Simulation summary

r2SCAN predicts that a (1 1 1) slab of Heusler YAg$_2$In (terminated by half a layer of Ag over Y) has an E$_{vac}$ − E$_F$ of 3.4 eV.